Relaxed structures from a DFT study of a Ge dangling bond (backed by three Ge) near the interface of GeO2 on Ge(001)

They can include metastable forms and reference structures, such as a clean host or a free molecule. Learned potentials proposed many of the starting structures, and made any amorphous part.

A reaction's end (ClGe124H7O63), relaxed in HSE06:
195
Lattice="11.3532 0 0 0 11.3532 0 0.4811 -0.3806 28.5721" pbc="T T T"
O 4.99 4.885 0.133
H 4.336 9.282 0.065
O 5.81 0.559 0.596
O 3.157 2.846 0.847
O 8.569 8.258 0.816
H 11.155 5.441 1.027
Ge 7.211 1.374 1.328
Ge 2.016 7.438 1.299
Ge 9.753 9.494 1.33
Ge 1.959 1.674 1.447
Ge 4.275 4.051 1.518
Ge 10.183 4.376 1.536
Ge 3.849 9.174 1.493
Ge 7.444 7.131 1.659
Ge 0.186 8.407 2.663
Ge 3.041 11.19 2.701
Ge 8.6 11.204 2.669
Ge 0.174 2.763 2.765
Ge 5.91 2.8 2.828
Ge 2.936 5.645 2.758
Ge 5.725 8.365 2.863
Ge 8.734 5.608 3.024
Ge 10.072 1.271 4.097
Ge 1.52 9.886 4.148
Ge 4.484 1.263 4.151
Ge 1.548 4.206 4.2
Ge 7.181 9.866 4.176
Ge 7.258 4.174 4.315
Ge 4.393 6.914 4.281
Ge 10.211 7.054 4.267
Ge 3.021 2.73 5.529
Ge 8.708 2.696 5.6
Ge 2.959 8.43 5.577
Ge 8.674 8.464 5.567
Ge 0.113 11.259 5.591
Ge 5.812 5.548 5.709
Ge 0.198 5.591 5.685
Ge 5.848 11.264 5.656
Ge 1.574 1.335 6.961
Ge 10.104 4.141 7.028
Ge 7.274 7.027 7.003
Ge 4.402 9.825 7.012
Ge 10.068 9.847 7.04
Ge 7.287 1.312 7.054
Ge 4.397 4.102 7.061
Ge 1.609 7.008 7.069
Ge 2.98 -0.089 8.389
Ge 0.186 2.731 8.43
Ge 8.672 5.584 8.402
Ge 0.146 8.411 8.441
Ge 5.846 8.419 8.43
Ge 8.681 -0.1 8.486
Ge 5.85 2.713 8.457
Ge 3.013 5.564 8.474
Ge 4.399 1.296 9.838
Ge 7.269 4.176 9.827
Ge 1.593 9.834 9.819
Ge 10.134 1.317 9.87
Ge 1.585 4.135 9.882
Ge 4.457 6.987 9.865
Ge 10.078 6.978 9.851
Ge 7.247 9.826 9.885
Ge 8.711 2.785 11.228
Ge 3.029 8.438 11.238
Ge 0.201 -0.132 11.261
Ge 5.783 -0.12 11.267
Ge 3.023 2.713 11.293
Ge 5.857 5.55 11.277
Ge 11.498 5.561 11.262
Ge 8.673 8.393 11.289
Ge 7.215 1.385 12.553
Ge 1.598 7.004 12.604
Ge 1.633 1.242 12.702
Ge 4.435 4.15 12.715
Ge 10.111 4.152 12.722
Ge 7.246 6.966 12.708
Ge 10.141 9.808 12.675
Ge 4.393 9.831 12.751
Ge 8.635 -0.038 13.88
Ge 2.974 5.604 14.049
Ge 5.865 2.711 14.113
Ge 11.574 2.672 14.057
Ge 8.688 5.59 14.134
Ge 0.252 8.375 14.099
Ge 5.796 8.366 14.124
Ge 3.003 -0.127 14.257
Ge 7.321 9.857 15.303
Ge 10.076 1.243 15.366
Ge 1.641 4.107 15.444
Ge 7.279 4.141 15.535
Ge 10.199 6.949 15.523
Ge 4.533 1.265 15.623
Ge 4.293 7.01 15.578
Ge 1.588 9.743 15.706
Ge 9.194 8.933 16.526
Ge 10.92 10.742 16.679
Ge 8.96 2.874 16.787
Ge 11.373 5.247 16.845
Ge 5.655 5.438 16.824
Ge 6.036 -0.214 16.884
Ge 3.349 3.041 16.875
O 10.117 4.09 17.285
Ge 3.001 8.373 17.265
O 4.494 4.261 17.484
H 6.934 0.642 17.776
O 6.432 6.432 18.075
H 0.654 5.611 18.164
O 8.502 8.808 18.16
O 10.848 0.076 18.328
O 8.464 2.171 18.34
O 2.539 2.469 18.336
Ge 4.734 9.726 18.38
O 2.182 7.363 18.549
O 10.771 7.385 19.247
O 3.973 11.044 19.271
O 6.712 3.908 19.538
Ge 6.409 7.187 19.649
Ge 9.289 8.27 19.612
O 5.613 8.735 19.561
O 1.218 9.656 19.595
Ge 1.027 7.923 19.75
Ge 8.218 3.046 19.822
Ge 11.184 10.684 19.853
Ge 2.571 2.95 20.009
O 9.602 4.038 20.164
O 3.829 4.105 20.314
O 8.029 7.326 20.338
O 1.081 3.773 20.351
O 9.93 9.641 20.492
Ge 5.484 4.425 20.69
O 5.586 6.156 20.8
Ge 3.922 0.28 20.897
O 11.483 0.6 20.964
O 2.696 1.512 20.979
O 5.431 1.069 21.203
O 8.011 2.001 21.199
Ge 10.954 3.899 21.248
O 1.243 7.554 21.444
Cl 7.514 10.31 21.807
O 3.558 10.294 21.934
Ge 6.531 2.026 22.132
O 10.921 5.389 22.104
O 5.928 3.674 22.203
H 8.656 10.738 22.267
O 10.727 2.711 22.494
Ge 11.233 1.061 22.613
O 5.549 8.303 22.584
Ge 0.419 6.729 22.76
Ge 4.419 9.497 23.214
O 9.999 0.026 23.271
O 3.344 2.812 23.581
O 10.421 7.542 23.573
O 1.227 0.953 23.712
O 7.673 6.411 23.713
O 6.894 1.6 23.764
Ge 6.073 7.139 23.797
H 3.835 3.56 23.935
O 1.685 6.291 23.883
O 4.632 6.124 24.041
O 3.204 8.65 24.138
O 5.066 10.798 24.177
Ge 2.058 2.219 24.588
Ge 9.217 6.73 24.584
Ge 3.154 6.962 24.574
Ge 6.552 0.168 24.682
O 7.958 10.496 24.823
O 0.956 3.529 24.893
Ge 9.58 -0.199 24.98
O 10.025 5.271 25.115
O 6.042 8.25 25.156
O 10.527 9.835 25.578
H 9.695 1.086 25.77
O 2.775 1.497 26.001
Ge 11.215 4.323 25.978
O 8.729 7.675 25.986
O 6.328 0.742 26.319
O 3.038 6.74 26.301
Ge 7.096 8.05 26.514
O 1.72 10.172 26.547
O 10.352 3.035 26.797
Ge 11.532 9.461 26.928
O 11.782 7.746 26.98
Ge 2.646 0.17 27.104
O 0.836 5.118 27.198
O 6.423 6.632 27.266
Ge 1.708 6.633 27.451
O 6.87 9.482 27.484
O 4.178 10.812 27.535
Ge 5.917 10.968 27.572
O 8.096 4.351 27.688
Ge 9.346 3.24 28.227
Ge 6.94 5.441 28.437
O 10.796 9.944 28.439
O 1.762 0.712 28.507
O 8.616 1.666 28.548

A reaction's end (ClGe124H7O63), relaxed in HSE06:
195
Lattice="11.3532 0 0 0 11.3532 0 0.4811 -0.3806 28.5721" pbc="T T T"
O 4.987 4.854 0.137
H 4.298 9.307 0.06
O 5.78 0.575 0.567
O 3.142 2.837 0.849
O 8.565 8.245 0.813
H 11.14 5.437 1.02
Ge 7.187 1.361 1.319
Ge 2.009 7.431 1.302
Ge 9.749 9.482 1.33
Ge 1.952 1.657 1.444
Ge 4.261 4.036 1.524
Ge 10.17 4.371 1.533
Ge 3.835 9.172 1.494
Ge 7.439 7.119 1.657
Ge 0.177 8.399 2.666
Ge 3.029 11.183 2.709
Ge 8.583 11.193 2.658
Ge 0.162 2.755 2.754
Ge 5.896 2.788 2.83
Ge 2.926 5.639 2.757
Ge 5.717 8.358 2.853
Ge 8.726 5.603 3.026
Ge 10.054 1.268 4.085
Ge 1.504 9.882 4.15
Ge 4.471 1.257 4.155
Ge 1.534 4.198 4.191
Ge 7.167 9.86 4.169
Ge 7.244 4.171 4.311
Ge 4.381 6.913 4.276
Ge 10.201 7.05 4.267
Ge 3.006 2.728 5.524
Ge 8.697 2.696 5.593
Ge 2.945 8.428 5.573
Ge 8.661 8.462 5.561
Ge 0.095 11.26 5.586
Ge 5.799 5.549 5.705
Ge 0.187 5.586 5.677
Ge 5.836 11.257 5.652
Ge 1.556 1.337 6.957
Ge 7.275 1.312 7.041
Ge 10.091 4.145 7.021
Ge 7.26 7.03 6.999
Ge 4.384 9.825 7.008
Ge 10.049 9.85 7.034
Ge 4.382 4.101 7.054
Ge 1.593 7.006 7.062
Ge 2.964 -0.086 8.384
Ge 0.171 2.739 8.423
Ge 5.837 2.71 8.443
Ge 8.659 5.589 8.398
Ge 5.832 8.425 8.423
Ge 11.482 8.413 8.429
Ge 8.663 -0.093 8.479
Ge 2.996 5.564 8.465
Ge 4.388 1.298 9.832
Ge 7.257 4.171 9.812
Ge 4.442 6.989 9.848
Ge 10.058 6.992 9.848
Ge 1.571 9.837 9.807
Ge 10.113 1.331 9.857
Ge 1.57 4.139 9.879
Ge 7.22 9.845 9.878
Ge 11.534 -0.115 11.24
Ge 8.689 2.788 11.227
Ge 5.839 5.544 11.25
Ge 3.016 8.443 11.217
Ge 5.763 -0.108 11.281
Ge 3.018 2.717 11.285
Ge 11.481 5.571 11.252
Ge 8.645 8.419 11.277
Ge 7.19 1.404 12.575
Ge 1.59 7.015 12.582
Ge 1.629 1.238 12.683
Ge 4.43 4.155 12.709
Ge 10.095 4.161 12.709
Ge 7.212 6.974 12.667
Ge 4.362 9.828 12.749
Ge 10.105 9.852 12.657
Ge 8.618 0 13.915
Ge 11.58 2.679 14.024
Ge 2.967 5.611 14.028
Ge 0.236 8.424 14.03
Ge 8.663 5.628 14.089
Ge 5.751 8.338 14.106
Ge 5.854 2.743 14.151
Ge 2.969 -0.141 14.267
Ge 7.297 9.812 15.277
Ge 10.083 1.318 15.377
Ge 1.636 4.116 15.409
Ge 10.191 7.009 15.419
Ge 7.284 4.228 15.546
Ge 4.491 1.258 15.643
Ge 4.233 7.007 15.605
Ge 1.502 9.747 15.711
H 7.306 1.432 15.95
Ge 9.17 8.92 16.527
H 7.396 1.331 16.689
Ge 11.417 5.376 16.744
Ge 10.854 10.786 16.704
Ge 9.056 3.055 16.775
Ge 3.302 3.031 16.882
Ge 5.613 5.455 16.864
Ge 5.792 10.854 16.855
O 10.177 4.276 17.323
Ge 2.8 8.278 17.297
O 4.486 4.219 17.466
H 0.744 5.851 17.999
O 8.457 8.54 18.099
O 6.3 6.41 18.188
O 10.831 0.135 18.339
O 8.623 2.359 18.33
O 2.492 2.456 18.341
Ge 4.476 9.578 18.432
Cl 6.984 0.087 18.587
O 2.045 7.311 18.652
O 3.834 10.992 19.269
O 10.636 7.326 19.501
O 6.688 3.911 19.551
O 5.366 8.657 19.646
O 1.024 9.607 19.617
Ge 9.164 8.279 19.659
Ge 8.224 3.101 19.835
Ge 6.275 7.178 19.756
Ge 0.911 7.889 19.865
Ge 11.045 10.709 19.873
Ge 2.554 2.935 20.015
O 3.785 4.142 20.247
O 9.537 4.127 20.325
O 1.033 3.685 20.382
O 9.651 9.787 20.408
O 7.863 7.461 20.457
Ge 5.437 4.378 20.699
Ge 3.926 0.195 20.909
O 5.569 6.095 20.942
O 11.551 0.573 20.97
O 2.853 1.555 21.028
O 7.979 1.915 21.092
Ge 10.938 3.869 21.326
O 5.538 0.657 21.376
O 1.246 7.554 21.541
O 3.469 10.22 21.929
Ge 6.537 1.89 22.075
O 5.815 3.481 22.146
O 11.007 5.319 22.238
O 10.658 2.636 22.514
Ge 11.257 1.013 22.625
O 5.657 8.397 22.599
Ge 0.443 6.708 22.853
O 10.104 -0.103 23.245
Ge 4.413 9.5 23.198
O 3.359 2.877 23.616
O 10.431 7.523 23.63
O 1.297 0.973 23.672
O 6.982 1.518 23.702
O 7.689 6.421 23.724
Ge 6.104 7.175 23.791
H 3.89 3.567 24.024
O 4.667 6.149 24.013
O 1.709 6.286 23.977
O 3.241 8.635 24.156
O 5.04 10.818 24.152
Ge 6.566 0.115 24.637
Ge 2.072 2.237 24.589
Ge 9.218 6.714 24.626
Ge 3.2 6.956 24.613
O 7.926 10.376 24.626
Ge 9.536 -0.297 24.888
O 0.926 3.511 24.882
O 10.009 5.249 25.159
O 6.031 8.238 25.186
O 10.443 9.773 25.621
H 9.54 0.989 25.689
O 2.775 1.532 26.02
Ge 11.219 4.306 25.993
O 8.712 7.627 26.039
O 6.414 0.682 26.283
O 3.096 6.733 26.342
Ge 7.08 8.022 26.543
O 1.674 10.219 26.48
O 10.366 3.016 26.82
Ge 11.524 9.457 26.919
O 0.469 7.748 26.966
Ge 2.644 0.169 27.077
O 0.862 5.108 27.195
O 6.387 6.618 27.299
Ge 1.73 6.624 27.453
O 6.878 9.465 27.502
O 4.186 10.795 27.454
Ge 5.923 10.95 27.544
O 8.086 4.335 27.683
Ge 9.337 3.226 28.227
Ge 6.931 5.417 28.446
O 1.779 0.665 28.508
O 10.829 9.925 28.455
O 8.609 1.655 28.554
